We ran PBEsol on Al3Pd2Y (P6/mmm, hexagonal) (biaxially strained by +1.5% in the (10-10) plane) (remark: without LO-TO splitting) and found that its maximum zone-center phonon frequency (no LO-TO splitting) is 455 cm^-1. When LaNiGe2Sn (I4mm, tetragonal) (at the lattice parameters of LaPtGe2Sn) is calculated with r2SCAN (remark: without LO-TO splitting), the maximum zone-center phonon frequency (no LO-TO splitting) is 194 cm^-1.